First-principles data

r²SCAN+rVV10 predicts that GaBiO₃ in No. 8 has a volume per atom of 12.8 A^3/atom.

r²SCAN+U gives CoCs₂SiO₅ in No. 160 a calculated Eg^dir of 1.22 eV.